## rhombohedral MoO3 (molybdenum trioxide) (R3c, #161), at a temperature of 300 K
r2SCAN meta-GGA results
third-order force as a percentage of the second-order force for classical thermal displacements: 14
percentage share of four-phonon interactions in the scattering of heat-conducting phonons: 10
percentage contribution of tunneling to thermal conductivity: 5